When the S primary knock-on atom (PKA) in MoS<sub>2</sub> (2H phase, CN = 3 (Mo), 150-atom supercell, T = 0 K, r2SCAN+rVV10 lattice parameters, v₀ ∥ [0.8 -1 0.2 -0.14], 60° from a bond axis, miss distance 1.4 Å to the S atom 2.8 Å ahead, single MD trajectory, 13.1 eV PKA) is calculated with r2SCAN molecular dynamics, the time at which the potential energy reaches its maximum is 100.2 fs, the PKA displacement at the potential energy maximum is 4.14 Å, the d<sub>min</sub>(Mo–Mo) reached in the cell is 2.94 Å, the Mo–S distance of closest approach in the simulation cell is 2.08 Å and the d<sub>min</sub>(S–S) reached in the cell is 1.80 Å.
We ran r2SCAN molecular dynamics on the W primary knock-on atom (PKA) in WS<sub>2</sub> (2H phase, CN = 6 (S), 150-atom supercell, T = 0 K, r2SCAN+rVV10 lattice parameters, v₀ ∥ [-1 0.73 0.27 -0.02], 55° from a bond axis, miss distance 0.8 Å to the W atom 3.1 Å ahead, single MD trajectory, 51.4 eV PKA) and found that its time at which the potential energy reaches its maximum is 170.7 fs, its PKA displacement at the potential energy maximum is 3.03 Å, its d<sub>min</sub>(S–S) reached in the cell is 1.98 Å, its S–W distance of closest approach in the simulation cell is 1.82 Å and its d<sub>min</sub>(W–W) reached in the cell is 1.71 Å.